{"formula": "Cu3Ni3Sn2", "sg": "No. 69", "xc": "HSE06", "bulk modulus [GPa]": 146}
{"formula": "Cd4Mg2STe5", "sg": "No. 156", "xc": "PET-OMat-S+D3(BJ) (machine-learned potential)", "bulk modulus [GPa]": 40}